First-principles data

Compound, Case, Functional, Remark, Result
gas-phase reaction Ge(NEtMe)2 → Ge(NEtMe) + NEtMe, -, ωB97M-V//PBE0-D3(BJ), not checked against measurements, bond dissociation enthalpy at 298 K 283.5 kJ/mol; Gibbs energy of reaction at 298 K and 1 bar 221 kJ/mol; Gibbs energy of reaction at 500 K and 1 bar 177 kJ/mol; Gibbs energy of reaction at 700 K and 1 bar 134 kJ/mol
the gas-phase reaction MnCp(CO)2(PEt3) → MnCp(CO)(PEt3) + CO, -, r2SCAN-D4//PBE0-D3(BJ), this method missed its lab check; the functionals disagree widely, bond dissociation enthalpy at 298 K 241.5 kJ/mol
gas-phase reaction NiCl2(py) → NiCl2 + pyridine, py: pyridine, r2SCAN-D4//PBE0-D3(BJ), this method missed its lab check, bond dissociation enthalpy at 298 K 133.5 kJ/mol
the gas-phase reaction Fe(C6H6)(C4H6) → Fe(C6H6) + butadiene, C4H6: butadiene, PBE0-D3(BJ), not checked against measurements; the functionals disagree widely, bond dissociation enthalpy at 298 K 208.2 kJ/mol; reaction entropy at 298 K and 1 bar 198 J/(mol K)
the gas-phase reaction AuCl(NMe3) → AuCl + NMe3, -, CCSD(T)//PBE0-D3(BJ), -, bond dissociation enthalpy at 298 K 214.1 kJ/mol
the gas-phase reaction TaCl4(SH) → TaCl4 + SH, -, r2SCAN-D4//PBE0-D3(BJ), not checked against measurements, bond dissociation enthalpy at 298 K 283.1 kJ/mol
gas-phase reaction BiH2(iPr) → BiH2 + iPr, -, PBE0-D3(BJ), not checked against measurements, bond dissociation enthalpy at 298 K 172.6 kJ/mol; reaction entropy at 298 K and 1 bar 175 J/(mol K)
gas-phase reaction TiH4 → TiH3 + H, -, r2SCAN-D4//PBE0-D3(BJ), not checked against measurements, bond dissociation enthalpy at 298 K 241.4 kJ/mol
the gas-phase reaction SeCl(hmds) → SeCl + hmds, hmds: bis(trimethylsilyl)amido, ωB97M-V//PBE0-D3(BJ), not checked against measurements, bond dissociation enthalpy at 298 K 276.1 kJ/mol; Gibbs energy of reaction at 298 K and 1 bar 220 kJ/mol; Gibbs energy of reaction at 500 K and 1 bar 181 kJ/mol; Gibbs energy of reaction at 700 K and 1 bar 142 kJ/mol
gas-phase reaction BH2(NMe2) → BH2 + NMe2, -, r2SCAN-D4//PBE0-D3(BJ), not checked against measurements, bond dissociation enthalpy at 298 K 523.4 kJ/mol
gas-phase reaction GeH3(NEtMe) → GeH2(NEtMe) + H, -, ωB97M(2)//PBE0-D3(BJ), -, bond dissociation enthalpy at 298 K 334.3 kJ/mol
gas-phase reaction GaH3(NMe3) → GaH3 + NMe3, -, CCSD(T)//PBE0-D3(BJ), -, bond dissociation enthalpy at 298 K 112.8 kJ/mol
gas-phase reaction SiH3(CF3) → SiH3 + CF3, -, PBE0-D3(BJ), -, bond dissociation enthalpy at 298 K 333.7 kJ/mol; reaction entropy at 298 K and 1 bar 169 J/(mol K)
gas-phase reaction HfCl3(OtBu) → HfCl3 + OtBu, -, r2SCAN-D4//PBE0-D3(BJ), not checked against measurements, bond dissociation enthalpy at 298 K 506.8 kJ/mol
gas-phase reaction V(O)H3 → V(O)H2 + H, -, ωB97M-V//PBE0-D3(BJ), not checked against measurements, bond dissociation enthalpy at 298 K 201.3 kJ/mol; Gibbs energy of reaction at 298 K and 1 bar 164 kJ/mol; Gibbs energy of reaction at 500 K and 1 bar 138 kJ/mol; Gibbs energy of reaction at 700 K and 1 bar 111 kJ/mol
gas-phase reaction MnCp(CO)2(NMe3) → MnCp(CO)2 + NMe3, -, ωB97M-V//PBE0-D3(BJ), "this method missed its lab check; unsure, as CCSD(T) disagrees; a ground state's spin is unsure", bond dissociation enthalpy at 298 K 110.7 kJ/mol; Gibbs energy of reaction at 298 K and 1 bar 48 kJ/mol; Gibbs energy of reaction at 500 K and 1 bar 5 kJ/mol; Gibbs energy of reaction at 700 K and 1 bar -37 kJ/mol
the gas-phase reaction ZnH(SiMe3) → ZnH + SiMe3, -, PBE0-D3(BJ), -, bond dissociation enthalpy at 298 K 267.4 kJ/mol; reaction entropy at 298 K and 1 bar 154 J/(mol K)
gas-phase reaction TaMe5 → TaMe4 + Me, -, r2SCAN-D4//PBE0-D3(BJ), -, bond dissociation enthalpy at 298 K 222.2 kJ/mol
gas-phase reaction InCl2(OSiH3) → InCl2 + OSiH3, -, ωB97M(2)//PBE0-D3(BJ), not checked against measurements, bond dissociation enthalpy at 298 K 365.4 kJ/mol
gas-phase reaction AuMe(thf) → AuMe + THF, thf: tetrahydrofuran, CCSD(T)//PBE0-D3(BJ), -, bond dissociation enthalpy at 298 K 86.2 kJ/mol
gas-phase reaction Ir(MeCp)(cod) → Ir(cod) + MeCp, "cod: 1,5-cyclooctadiene", ωB97M(2)//PBE0-D3(BJ), not checked against measurements; far from the other functionals, bond dissociation enthalpy at 298 K 512.2 kJ/mol
gas-phase reaction BiMe → Bi + Me, -, CCSD(T)//PBE0-D3(BJ), not checked against measurements, bond dissociation enthalpy at 298 K 162.3 kJ/mol
gas-phase reaction AlCl(OH)2 → Al(OH)2 + Cl, -, CCSD(T)//PBE0-D3(BJ), not checked against measurements, bond dissociation enthalpy at 298 K 493.7 kJ/mol
gas-phase reaction Ta(NEt)Me3 → Ta(NEt)Me2 + Me, -, CCSD(T)//PBE0-D3(BJ), -, bond dissociation enthalpy at 298 K 336.4 kJ/mol
gas-phase reaction WCl2(NMe2)4 → WCl2(NMe2)3 + NMe2, -, PBE0-D3(BJ), not checked against measurements, bond dissociation enthalpy at 298 K 170.6 kJ/mol; reaction entropy at 298 K and 1 bar 207 J/(mol K)
gas-phase reaction Pt(Me-amd)2 → Pt(Me-amd) + Me-amd, "Me-amd: N,N'-dimethylacetamidinato", r2SCAN-D4//PBE0-D3(BJ), not checked against measurements, bond dissociation enthalpy at 298 K 444.5 kJ/mol
gas-phase reaction Mg(dmae)2 → Mg(dmae) + dmae, dmae: 2-dimethylaminoethoxo, PBE0-D3(BJ), not checked against measurements, bond dissociation enthalpy at 298 K 454.5 kJ/mol; reaction entropy at 298 K and 1 bar 217 J/(mol K)
the gas-phase reaction GaH2(CF3) → GaH2 + CF3, -, CCSD(T)//PBE0-D3(BJ), not checked against measurements, bond dissociation enthalpy at 298 K 312.2 kJ/mol
the gas-phase reaction SiF4(AsH3) → SiF4 + AsH3, -, PBE0-D3(BJ), not checked against measurements; a ligand is only loosely held, bond dissociation enthalpy at 298 K 3.3 kJ/mol; reaction entropy at 298 K and 1 bar 92 J/(mol K)
gas-phase reaction TiF3Cl → TiF2Cl + F, -, ωB97M-V//PBE0-D3(BJ), -, bond dissociation enthalpy at 298 K 528.0 kJ/mol; Gibbs energy of reaction at 298 K and 1 bar 483 kJ/mol; Gibbs energy of reaction at 500 K and 1 bar 453 kJ/mol; Gibbs energy of reaction at 700 K and 1 bar 423 kJ/mol
gas-phase reaction AuMe3(thf) → AuMe3 + THF, thf: tetrahydrofuran, ωB97M-V//PBE0-D3(BJ), this method missed its lab check, bond dissociation enthalpy at 298 K 81.9 kJ/mol; Gibbs energy of reaction at 298 K and 1 bar 31 kJ/mol; Gibbs energy of reaction at 500 K and 1 bar -4 kJ/mol; Gibbs energy of reaction at 700 K and 1 bar -39 kJ/mol
gas-phase reaction TiCl3(OtBu) → TiCl2(OtBu) + Cl, -, PBE0-D3(BJ), -, bond dissociation enthalpy at 298 K 387.9 kJ/mol; reaction entropy at 298 K and 1 bar 149 J/(mol K)